Calculations on polar orthorhombic (Pca21) Hf0.5Zr0.5O2 with Sr on 3.12% of the cation sites and compensating vacancies on 1.56% of the O sites ((111) film, ε_xx = ε_yy = +2%, single SQS cell (Zr16Hf15SrO63)) with r2SCAN+rVV10 yield a mean Bader charge on Sr atoms of 1.59 e, a mean Bader charge on Hf atoms of 2.73 e, a mean Bader charge on Zr atoms of 2.69 e and a mean Bader charge on O atoms of -1.36 e.